* tetragonal PtAu5Ag4 in P4/mmm, (101) slab, 11.3-Å-thick slab: HSE computed band gap E_g 0.00 eV
* L11 PtCu, Mo_Cu, 1 out of 16: GGA-PBEsol density of states within about 0.4 eV of the Fermi energy 0.583 states/eV per atom
* monoclinic Ir4AlIn2Sn3 in P2/m: PET-OMat-S (machine-learned potential) speed of sound (shear waves, polycrystal) 2.048 km s⁻¹, Debye temperature (elastic) 254.9 K
* MgSn2 in R32, Mn substituting for Mg, 1 in 8: HSE (remark: doubtful: it includes the strain energy of another functional's geometry) ΔE_sub 0.56 eV